compound  space group  system  theory  mean NN distance [Å]  vertical distance between the film's topmost and bottommost nuclei [Å]  minimum interatomic distance [Å]
Pd  Fm-3m  (111) surface, 20.5 Å film  DFT-PBE  2.784  18.20  2.782